We ran DFT-r2SCAN on hafnium vanadium niobium nitride (HfVNb₂N₂) (Amm2, No. 38) and found that its mean density of states in a window of roughly ±0.2 eV centred on E_F is 0.714 states/eV per atom.
When the Nb-Fe-Ga compound NbFeGa₅ (P4/mmm, No. 123) is calculated with PET-OMat-S (machine-learned potential), the lowest optical phonon frequency at Γ (imaginary shown as negative) is 86.84 1/cm.
When scandium silver vanadium telluride (Sc₃Ag₃VTe₈) (R3̄m, No. 166) (external pressure of 1.5 GPa) is calculated with DFT-PBEsol, the computed bandgap energy is 0.00 eV.
When the Ru-Rh-Ni compound Ru₇Rh₂Ni (P3m1, No. 156) (-3% isotropic strain within the (0001) plane) is calculated with DFT-r2SCAN, the lattice strain Δd/d_0 of the (0001) planes is 1.872 %.
When scandium vanadium tantalum oxide (ScVTa₂O₈) (P2, No. 3) (-3% isotropic strain within the (001) plane) is calculated with DFT-HSE06, the maximum site-projected spin moment is 1.848 μ_B.
When the Ca-Ir-In compound CaIr₂In₂ (I4/mmm, No. 139) (under uniaxial strain of +1% in the [001] direction) is calculated with DFT-r2SCAN, the mean density of states in a window of roughly ±0.2 eV centred on E_F is 0.420 states/eV per atom, the strain-induced change in total energy is 0.648 meV per atom and the σ_uniaxial (tensile > 0) is 0.864 GPa.
We ran DFT-PBEsol on CsNaLiNiO₂ (I4̄m2, No. 119) and found that its volumetric mass density is 4.405 g/cm³, its average nearest-neighbour interatomic distance is 2.168 Å, its unit-cell parameter a is 4.446 Å, its unit-cell edge length c is 9.671 Å and its average nearest-neighbor distance at the 22-coordinate Cs site is 3.356 Å.
We ran DFT-r2SCAN on BaNa2GeSSe3 (Cmm2) and found that its m_h* (harmonic average over directions) is 1.251 m_0 and its total energy with respect to the Cm-ordered phase is 1.499 meV per atom.